First-principles data

crystal & symmetry & method & result & measured \\
\hline
MoB$_{2}$ & I4$_{1}$/amd, no. 141 & PBEsol & bulk resistivity at room temperature 25.2 μΩ-cm & MoB2 (phase not stated): resistivity 45 μΩ cm (293 K) \\
W$_{5}$MoSi$_{2}$ & P-4m2, no. 115 & OFR2 & near-Fermi-level density of states (DOS, window half-width ≈ 0.2 eV) 0.443 states/eV per atom & - \\
Au$_{2}$CdSiS$_{4}$ & I-42m, no. 121 & PBEsol & average volume per atom 21.3 A^3/atom & - \\
Cu$_{2}$SiTe$_{2}$S & Cm, no. 8 & r2SCAN & near-Fermi-level density of states (DOS, window half-width ≈ 0.4 eV) 0.259 states/eV per atom; ω$_{max}$(Γ) of the simulation cell 354.8 cm⁻¹; excess enthalpy over a mechanical mixture of Imm2 Cu$_{2}$SiS$_{3}$ and Imm2 Cu$_{2}$SiTe$_{3}$ 74.40 meV per atom & - \\